{"compound": "palladium monosilicide", "space_group": "Pnma, orthorhombic", "system": "rearranged defect that replaces one Si with C", "method": "r2SCAN", "distance from the C defect atom to the nearest Pd site of the perfect lattice [Å]": 1.10}